DFT results

* MnSi$_{2}$ (P6$_{4}$22, hexagonal): DFT-PBEsol net spin moment 0.33 μB/atom
* MnIr2 (Cmmm), +3.6% uniaxial strain along [010]: DFT-PBEsol (remark: doubtful: two programs disagree under PBEsol) net spin moment 0.76 μB/atom
* Cd$_{2}$MnI$_{5}$Cl (Cm, monoclinic): MVS net spin moment 0.56 μB/atom
* CsCl-type CoFe, -1.2% (110) biaxial strain: r2SCAN-L net spin moment 2.28 μB/atom [measured: unstrained CoFe (CsCl type (B2), Pm-3m): saturation moment per atom = 2.35 μB (atomically ordered)]
* TaRe3S4Se4 (P3m1): rVV10 net spin moment 0.03 μB/atom
* MnCoNi$_{4}$ (Pmm2, orthorhombic): rev-vdW-DF2 net spin moment 1.20 μB/atom
* Ta$_{2}$FeCoPd$_{4}$ (Cmmm, orthorhombic): DFT (r2SCAN) net spin moment 0.46 μB/atom
* CuCrO$_{2}$ (Cmcm, orthorhombic), +1.5% uniaxial deformation along [100]: DFT (LDA) net spin moment 0.00 μB/atom
* ZrCo$_{5}$ (F$\bar{4}$3m, cubic): DFT (r2SCAN) net spin moment 1.28 μB/atom
* Ta$_{5}$Fe (P4/mmm, tetragonal), +2.4% (100) biaxial strain: mBEEF net spin moment 0.11 μB/atom
* MgMn$_{5}$SSe$_{5}$ (Cm, monoclinic): hybrid DFT (HSE06) (remark: not the ground state) net spin moment 2.08 μB/atom
* MnRh2Al3 (P4/mmm), +3% biaxial strain in the (110) plane: r2SCAN+SOC net spin moment 0.47 μB/atom
* TiCo$_{5}$ (Cmmm, orthorhombic): DFT (LDA) net spin moment 0.85 μB/atom
* FeCN2 (P-6m2): DFT (r2SCAN) net spin moment 0.00 μB/atom
* Co$_{3}$CuAl$_{2}$ (P4mm, tetragonal), +3% biaxial strain parallel to (001), zero out-of-plane strain: DFT-PBEsol net spin moment 0.43 μB/atom
* MgTi$_{2}$Pd$_{3}$ (P4/mmm, tetragonal), in the MgSc$_{2}$Pd$_{3}$ lattice: DFT-PBEsol net spin moment 0.15 μB/atom
* VHfS$_{3}$Se (P3m1, trigonal): hybrid DFT (HSE06) net spin moment 0.17 μB/atom
* CaCo$_{2}$O$_{6}$ (P$\bar{3}$1m, trigonal), +2.25% uniaxial deformation along [11$\bar{2}$0]: HSE12s net spin moment 0.44 μB/atom
* Fe$_{2}$Ga$_{3}$ (P$\bar{3}$m1, trigonal): HSEsol net spin moment 0.97 μB/atom
* Ag$_{2}$CdVTe$_{4}$ (I$\bar{4}$2m, tetragonal), -0.5% uniaxial deformation along [001]: hybrid DFT (HSE06) net spin moment 0.13 μB/atom
* CoPt$_{2}$Cu (P4/mmm, tetragonal): SCAN net spin moment 0.67 μB/atom
* NiAs-type CrS (P63/mmc), on the lattice of NbS: r2SCAN+SOC net spin moment 1.86 μB/atom
* CdNiC$_{2}$O$_{6}$ (R$\bar{3}$, rhombohedral), +2% (0001) biaxial strain: DFT (LDA) net spin moment 0.20 μB/atom
* CoPdCu$_{2}$N (P4/mmm, tetragonal), -3% (001) biaxial strain: r2SCAN+SOC net spin moment 0.35 μB/atom
* CaHgNi$_{4}$ (F$\bar{4}$3m, cubic): hybrid DFT (HSE06) (remark: doubtful: the run may have ended in a false, metastable or unconverged electronic or spin state) net spin moment 0.34 μB/atom
* BiFeO3 (R-3c): revTPSS net spin moment 0.80 μB/atom [measured: BiFeO3 (perovskite): saturation moment per atom = 0.01 μB (in a saturating field, 5 K, weak ferromagnetism of canted antiferromagnet, epitaxial film, SQUID magnetometry)]
* La$_{2}$Rh$_{4}$FeNiB$_{2}$ (I4/mmm, tetragonal): v2-sregTM net spin moment 0.18 μB/atom
* Fe$_{3}$NiB$_{2}$ (Fmm2, orthorhombic): DFT-PBEsol net spin moment 0.97 μB/atom
* L12 CrPt$_{3}$ (Pm$\bar{3}$m, cubic), -0.75% (001) biaxial strain: r2SCAN+SOC net spin moment 0.75 μB/atom [measured: unstrained CrPt3 (Cu3Au type, Pm-3m): saturation moment per atom = 0.545 μB (0 K, ordered state)]
* MnPd$_{2}$PtO$_{6}$ (Cmmm, orthorhombic): HISS net spin moment 0.50 μB/atom
* FePb (P6/mmm): DFT (LDA) net spin moment 0.89 μB/atom
* FeIn$_{3}$ (P4$_{2}$/mnm, tetragonal), in the RuIn$_{3}$ lattice: hybrid DFT (HSE06) net spin moment 0.70 μB/atom